First-principles data

r2SCAN meta-GGA predicts that yttrium copper gallium germanide (Y$_{3}$CuGa$_{3}$Ge$_{2}$) (space group P-62m) has a bulk modulus B$_{0}$ of 85 GPa.